formula, space group, theory, result
Fe3Y2Si5, "Ibam, No. 72", r2SCAN meta-GGA, ⟨V_Bader⟩(Y) 14.0 Å³; ⟨V_Bader⟩(Fe) 13.7 Å³; ⟨V_Bader⟩(Si) 16.2 Å³
Cu4Sc2As5, "I4/mmm, No. 139", r2SCAN meta-GGA, ⟨V_Bader⟩(Sc) 11.1 Å³; ⟨V_Bader⟩(Cu) 12.8 Å³; ⟨V_Bader⟩(As) 21.5 Å³
InMnYTe3, "Pnma, No. 62", r2SCAN+rVV10, ⟨V_Bader⟩(Y) 16.3 Å³; ⟨V_Bader⟩(Mn) 15.5 Å³; ⟨V_Bader⟩(In) 29.5 Å³; ⟨V_Bader⟩(Te) 42.4 Å³
ZrNiB4, Cmmm, r2SCAN meta-GGA, ⟨V_Bader⟩(Zr) 11.5 Å³; ⟨V_Bader⟩(Ni) 9.4 Å³; ⟨V_Bader⟩(B) 8.1 Å³
W14VNb, "Cmmm, No. 65", r2SCAN meta-GGA, ⟨V_Bader⟩(Nb) 13.3 Å³; ⟨V_Bader⟩(V) 10.4 Å³; ⟨V_Bader⟩(W) 16.4 Å³
TiSeO3F2, "P21/c, No. 14", r2SCAN+rVV10, ⟨V_Bader⟩(Ti) 6.8 Å³; ⟨V_Bader⟩(Se) 13.2 Å³; ⟨V_Bader⟩(O) 14.7 Å³; ⟨V_Bader⟩(F) 15.2 Å³
AgPdLa3, "C2/m, No. 12", r2SCAN meta-GGA, ⟨V_Bader⟩(La) 29.5 Å³; ⟨V_Bader⟩(Pd) 30.2 Å³; ⟨V_Bader⟩(Ag) 32.4 Å³
MoVB2, "Amm2, No. 38", r2SCAN meta-GGA, ⟨V_Bader⟩(V) 8.7 Å³; ⟨V_Bader⟩(Mo) 12.9 Å³; ⟨V_Bader⟩(B) 8.5 Å³
BeCdTe2, "P-4m2, No. 115", r2SCAN+rVV10, ⟨V_Bader⟩(Cd) 23.6 Å³; ⟨V_Bader⟩(Be) 3.3 Å³; ⟨V_Bader⟩(Te) 42.7 Å³
ilmenite SnCdO3, "R-3, No. 148", r2SCAN meta-GGA, ⟨V_Bader⟩(Cd) 14.7 Å³; ⟨V_Bader⟩(Sn) 10.3 Å³; ⟨V_Bader⟩(O) 13.4 Å³
Ba3AlB3O9, "R-3, No. 148", r2SCAN meta-GGA, ⟨V_Bader⟩(Ba) 22.9 Å³; ⟨V_Bader⟩(Al) 3.3 Å³; ⟨V_Bader⟩(B) 1.5 Å³; ⟨V_Bader⟩(O) 14.4 Å³
Zr2Ni2GaBi, I-42d, r2SCAN meta-GGA, ⟨V_Bader⟩(Zr) 15.1 Å³; ⟨V_Bader⟩(Ni) 17.2 Å³; ⟨V_Bader⟩(Ga) 19.5 Å³; ⟨V_Bader⟩(Bi) 27.4 Å³
PuRb2Cl6, "Cmc21, No. 36", r2SCAN+U, ⟨V_Bader⟩(Rb) 29.9 Å³; ⟨V_Bader⟩(Pu) 17.8 Å³; ⟨V_Bader⟩(Cl) 33.8 Å³
Zn6RuMg2, "C2/m, No. 12", r2SCAN meta-GGA, ⟨V_Bader⟩(Mg) 6.5 Å³; ⟨V_Bader⟩(Ru) 26.8 Å³; ⟨V_Bader⟩(Zn) 17.6 Å³
Na3Li2NpO6, C2/m, r2SCAN meta-GGA, ⟨V_Bader⟩(Na) 7.8 Å³; ⟨V_Bader⟩(Li) 3.2 Å³; ⟨V_Bader⟩(Np) 13.0 Å³; ⟨V_Bader⟩(O) 15.6 Å³
La3AgC, C2/m, r2SCAN meta-GGA, ⟨V_Bader⟩(La) 29.0 Å³; ⟨V_Bader⟩(Ag) 32.8 Å³; ⟨V_Bader⟩(C) 18.4 Å³
Y2ZnGa, P4/mmm, r2SCAN meta-GGA, ⟨V_Bader⟩(Y) 17.4 Å³; ⟨V_Bader⟩(Zn) 26.8 Å³; ⟨V_Bader⟩(Ga) 29.1 Å³
Mn4SrS8, "R-3m, No. 166", r2SCAN meta-GGA, ⟨V_Bader⟩(Sr) 21.1 Å³; ⟨V_Bader⟩(Mn) 9.4 Å³; ⟨V_Bader⟩(S) 27.6 Å³
PdSr2Ba4, "C2/m, No. 12", r2SCAN meta-GGA, ⟨V_Bader⟩(Ba) 56.0 Å³; ⟨V_Bader⟩(Sr) 58.1 Å³; ⟨V_Bader⟩(Pd) 49.6 Å³
TlPO3, "P-421c, No. 114", r2SCAN meta-GGA, ⟨V_Bader⟩(Tl) 29.1 Å³; ⟨V_Bader⟩(P) 2.9 Å³; ⟨V_Bader⟩(O) 16.2 Å³
Co2NiSb6, P-31m, r2SCAN meta-GGA, ⟨V_Bader⟩(Co) 13.3 Å³; ⟨V_Bader⟩(Ni) 14.5 Å³; ⟨V_Bader⟩(Sb) 24.3 Å³
RuCoBa2O6, "I4/mmm, No. 139", r2SCAN+U, ⟨V_Bader⟩(Ba) 20.6 Å³; ⟨V_Bader⟩(Co) 8.5 Å³; ⟨V_Bader⟩(Ru) 9.3 Å³; ⟨V_Bader⟩(O) 11.8 Å³
C16H13BrN2O2, "P-1, No. 2", r2SCAN+rVV10, ⟨V_Bader⟩(C) 9.5 Å³; ⟨V_Bader⟩(H) 6.4 Å³; ⟨V_Bader⟩(O) 19.2 Å³; ⟨V_Bader⟩(N) 13.6 Å³; ⟨V_Bader⟩(Br) 36.2 Å³
YbGa2H2, P-3m1, r2SCAN meta-GGA, ⟨V_Bader⟩(Yb) 16.2 Å³; ⟨V_Bader⟩(Ga) 18.6 Å³; ⟨V_Bader⟩(H) 7.0 Å³
Al2MnTi6, "P-62m, No. 189", r2SCAN meta-GGA, ⟨V_Bader⟩(Ti) 13.3 Å³; ⟨V_Bader⟩(Mn) 21.6 Å³; ⟨V_Bader⟩(Al) 23.5 Å³
PuZn3As3, R-3, r2SCAN meta-GGA, ⟨V_Bader⟩(Pu) 21.6 Å³; ⟨V_Bader⟩(Zn) 15.0 Å³; ⟨V_Bader⟩(As) 28.6 Å³
C10H4Cl4O2, "I41/a, No. 88", r2SCAN+rVV10, ⟨V_Bader⟩(C) 10.6 Å³; ⟨V_Bader⟩(H) 3.7 Å³; ⟨V_Bader⟩(O) 14.9 Å³; ⟨V_Bader⟩(Cl) 29.3 Å³
Ni2ZnO4, "I41/a, No. 88", r2SCAN+U, ⟨V_Bader⟩(Zn) 10.5 Å³; ⟨V_Bader⟩(Ni) 7.4 Å³; ⟨V_Bader⟩(O) 10.9 Å³
Zn3Pd2Ca4, "C2/m, No. 12", r2SCAN meta-GGA, ⟨V_Bader⟩(Ca) 17.4 Å³; ⟨V_Bader⟩(Pd) 29.9 Å³; ⟨V_Bader⟩(Zn) 28.3 Å³
Ba2CoTaO6, Immm, r2SCAN+U, ⟨V_Bader⟩(Ba) 20.7 Å³; ⟨V_Bader⟩(Co) 7.8 Å³; ⟨V_Bader⟩(Ta) 8.9 Å³; ⟨V_Bader⟩(O) 12.4 Å³
PdWNb, "P4/nmm, No. 129", r2SCAN meta-GGA, ⟨V_Bader⟩(Nb) 13.6 Å³; ⟨V_Bader⟩(W) 17.9 Å³; ⟨V_Bader⟩(Pd) 17.2 Å³
Sn2Sr2BaNa2, "R-3m, No. 166", r2SCAN meta-GGA, ⟨V_Bader⟩(Na) 11.8 Å³; ⟨V_Bader⟩(Ba) 35.5 Å³; ⟨V_Bader⟩(Sr) 25.7 Å³; ⟨V_Bader⟩(Sn) 73.2 Å³